Calculated properties

DFT-r2SCAN run on tetragonal Mg2TeSe [P-4m2] finished: density ρ = 3.55 g/cm³, energy above the convex hull of competing phases = 24 meV atom⁻¹, cohesive energy per atom = 3.30 eV/atom
DFT-r2SCAN run on (211)-oriented B2 ZnZr surface finished: specific surface energy = 1.90 J/m²
DFT-r2SCAN run on (21-31)-oriented α-silicon nitride surface [P31c] (remark: may be polar) finished: specific surface energy = 3.02 J/m²; vs experimental value: Si3N4 (phase not stated): mean surface energy 1.8 J/m² (clean powder)
DFT-r2SCAN run on monoclinic GePN3 [P2_1] finished: theoretical bandgap = 4.43 eV
DD-r2SCANH with spin-orbit coupling run on CuZn2GaTe4 [I-4] finished: theoretical bandgap = 1.29 eV
DFT-r2SCAN run on cubic lanthanum copper nickel oxide (LaCu3Ni4O12) [Im-3] finished: maximum on-site magnetic moment = 0.93 Bohr magnetons, magnetization = 0.25 T, abs(P(E_F)) = 100 %, FM stabilisation energy against the most favourable competing order = 19 meV per magnetic atom
DFT-HSE06 run on triclinic SeS7 [P1] finished: theoretical min. direct gap = 2.72 eV
DFT-r2SCAN run on NdCoZn4 [P-6m2] (remark: 4f moments left out) finished: net spin moment = 0.00 μB/atom